compound & space group & method & volume [Å³/atom] \\
\hline
tetragonal SrYF5 & P4/mmm & r2SCAN & 13.0 \\